Simulation summary

gallium-doped tetragonal ZrO$_{2}$ (space group P42/nmc) with Ga on 12.5% of its cation sites and compensating vacancies on 3.12% of its O sites, ε$_{xx}$ = ε$_{yy}$ = -2% referred to the polar phase's (001) plane, this phase's own lowest-energy orientation, one SQS realization, Zr$_{28}$Ga$_{4}$O$_{62}$ by HSE06 on r2SCAN+rVV10 geometries (remark: the same calculation in r2SCAN+rVV10 missed its lab check; the tetragonal cell is distorted, and is tetragonal only on average) => total energy minus that of the monoclinic film 10.0 meV per formula unit